Computed values

Task: estimate the r²SCAN result for a substitutional Ni impurity at the Ga site (Ni_Ga) in beta-gallium sesquioxide (6-coordinate Ga site, mean Ga–O bond length 2.00 Å, spin-only moments 0 μB (charge +1) and 1 μB (charge 0)) (remark: such values missed their lab check).
Answer: relaxation energy (charge +1, from the geometry of charge 0) 0.82 eV, Huang Rhys factor (charge +1, from the geometry of charge 0) 16, effective phonon energy (charge +1, along the +1/0 configuration coordinate) 45 meV, relaxation energy (charge 0, from the geometry of charge +1) 0.89 eV, Huang Rhys factor (charge 0, from the geometry of charge +1) 18 and effective phonon energy (charge 0, along the +1/0 configuration coordinate) 42 meV

Task: estimate the HSE06 result for a substitutional F impurity at the O site next to H in an interstitial position (F_O–H_i) in monoclinic zirconium(IV) oxide (charge +1, spin 1/2, on the O site with 3 Zr at a mean 2.09 Å, about C1 symmetry, nucleus: O with 4 Zr at 2.11 to 2.31 Å, 2.11 Å from the atom with the most spin) (remark: this charge is never the stable one).
Answer: isotropic ¹⁷O hyperfine coupling a 0.00 MHz, axial ¹⁷O hyperfine coupling b (A∥ = a + 2b) -7.45 MHz, quadrupole coupling eQVzz/h of ¹⁷O 0.43 MHz, field-gradient asymmetry η 0.87, net spin on the atom (in its Voronoi cell) 0.081 electrons and net p spin on the atom (in its PAW sphere) 0.020 electrons

Q: What does transition-state theory on r2SCAN+rVV10 give for trimethylindium adsorbed on a-SiO2 with an OH site density of 4.1 sites/nm² (supercell area 1.45 nm², p_gas = 10 Pa) (remark: not checked against measurements; one patch of a glass that a learned potential made; the slab has a lower form)?
A: The log10 of the equilibrium fractional coverage by the intact molecule, ignoring reactions (250 °C) is -6.6.

Q: What does HSE06-D3//r2SCAN+rVV10 give for AlMe2Cl adsorbed on Si0.5Ge0.5(100)-(2×1), with one H on each dimer atom (non-dissociative adsorption, θ = 0.82 nm⁻²) (remark: not checked against measurements; one random arrangement of the alloy)?
A: The adsorption energy (against half a free [AlMe2Cl]2 molecule) is -0.09 eV.

Task: estimate the optB88-vdW//r2SCAN+rVV10 result for the reaction aniline → C6H6N* + H* (by C-H scission) on Ru(0001) precovered with one monolayer of H in threefold fcc hollows (slab cell with a surface area of 1.01 nm²) (remark: r2SCAN+rVV10 missed its lab check on barriers).
Answer: activation barrier (from the adsorbed state) 2.33 eV and transition-state energy (relative to the separated reactants) 1.51 eV

Task: estimate the B2GP-PLYP-D3(BJ)//ωB97X-D3(BJ) result for Ir(CO)3⁺ formation from gas-phase IrCl(CO)3 (e⁻ + IrCl(CO)3 → Ir(CO)3⁺ + Cl + 2e⁻) (remark: not checked against measurements).
Answer: thermochemical threshold energy at 0 K 11.73 eV

Task: estimate the HSE06 on r2SCAN geometries result for an In atom (bonded to 6 O; 3.37 Å from the defect) at an O vacancy holding one H (charge -1; as H on metal; the missing O was bonded to 1 In, 1 Ga and 1 Zn; nearest metals Zn at 1.8 Å, In at 2.4 Å, Ga at 2.8 Å, In at 2.9 Å and Zn at 3.0 Å) in underdense amorphous InGaZnO4 of density 5.53 g/cm³ (remark: such values missed their lab check, which had only other elements; a learned potential made the glass; metals trap two of the electrons, and in HSE06 such forms are almost never as stable as charge +1; includes a lasting rearrangement of the glass).
Answer: quadrupole coupling C_Q of ¹¹⁵In -170 MHz

Task: estimate the r²SCAN result for crystalline InGaZnO4 (R3m) at a substitutional Ti doping level of 3.1×10²¹/cm³ (Zn-site fraction 25%) (layered Ga/Zn ordering, periodically repeated neutral impurities, r2SCAN lattice of the pure host crystal, spin-orbit coupling not included) (remark: not checked against measurements; dopant states pin the Fermi level, so the carrier count is an estimate).
Answer: Fermi level above the conduction band edge (undoped host with as many electrons in rigid bands) 1.837 eV and density of states at the Fermi level (undoped host with as many electrons in rigid bands) 3e+21 per eV per cm³

Q: What does rev-vdW-DF2 give for a 6-atom Au nanocluster on the CH3-capped Si(111) surface, one CH3 per top Si atom (lowest-energy structure found, unreacted with the surface) (remark: the same calculation in r2SCAN+rVV10 missed its lab check; may include a change of the surface itself)?
A: The binding energy per atom against isolated adatoms (positive if bound) is 1.66 eV.

Task: estimate the RPBE//rev-vdW-DF2 result for the reaction of adsorbed Ti(CH3CH(CH2)CH3)Cl3 with adsorbed H to give adsorbed TiCl3 and CH3CH(CH3)CH3 on Al-terminated Al3Ti(110).
Answer: activation barrier from the separately adsorbed reactants 0.54 eV

Task: estimate the RPBE//rev-vdW-DF2 result for the reaction Al(N(CH3)2)(hfac)* → Al(hfac)* + N(CH3)2* on Al-terminated θ-CuAl2(001) (hfac: hexafluoroacetylacetonate) (remark: this method puts whole depositions too far uphill).
Answer: reaction energy (each species adsorbed separately) 1.17 eV

Q: What does PBE0-D3(BJ) give for the gas-phase reaction Mg(vinyl)2 → Mg(vinyl) + vinyl (remark: not checked against measurements)?
A: The bond dissociation enthalpy at 298 K is 280.5 kJ/mol and the reaction entropy at 298 K and 1 bar is 152 J/(mol K).